Simulation summary

InAu$_{5}$Pd$_{6}$ in P2/m, no. 10, at the lattice parameters of Pd$_{6}$Au$_{5}$Ag
functional: GGA-PBEsol
computed band-gap energy: 0.00 eV

Hg3S2Se in P63mc, +2% biaxial strain in the (0001) plane
functional: B1WC
computed band-gap energy: 0.00 eV